HSE06+D3 gives Cl2Sc2SeTe (space group C2/c) an enthalpy of mixing ΔH_mix from the Pmmn end members ScSeCl and ScTeCl of 8.863 meV/atom. DFT-LDA predicts that Sc4Te3SeCl4 (space group Fmm2) (remark: doubtful: it includes the strain energy of another functional's geometry) has an enthalpy of mixing ΔH_mix from the Pmmn end members ScSeCl and ScTeCl of 9.567 meV/atom.